{"compound": "Zn2SeTe", "space_group": "P3m1", "method": "GLLB-SC", "calculated band gap [eV]": 1.12, "lab value": "ZnSe0.5Te0.5 (alloy, F-43m): band gap = 2.3 eV"}
{"compound": "TlGa3Ge4Te4", "space_group": "Cm", "system": "sheet, 2 layers", "method": "revPBE+D3(BJ)", "remark": "doubtful: the gap is so narrow that the bands may be crossed or inverted", "calculated band gap [eV]": 0.11}
{"compound": "Mg3SSe2", "space_group": "Cmc21, #36", "method": "HSE06@PBE", "calculated band gap [eV]": 3.80}
{"compound": "CdMgCl4", "space_group": "C2/m", "system": "sheet, 5 layers", "method": "PBE0", "calculated band gap [eV]": 6.13}
{"compound": "NiSi", "space_group": "Pmmn", "method": "LDA (VWN)", "calculated band gap [eV]": 0.00, "lab value": "NiSi (Pnma): band gap = 0 eV (metallic, no gap)"}
{"compound": "HfSnS4", "system": "(110) film, about 8 Å thick ({100} on the underlying cubic axes), with Te for the outermost S", "method": "DFT (r2SCAN)", "calculated band gap [eV]": 0.52}
{"compound": "Sn2W(0001)", "space_group": "P6222, #180", "system": "thickness t = 15.0 Å", "method": "hybrid DFT (HSE06)", "calculated band gap [eV]": 0.00}
{"compound": "GeSiO4", "space_group": "P21/c", "system": "(001) surface, 7.1 Å film", "method": "HSE06@PBE", "calculated band gap [eV]": 4.86}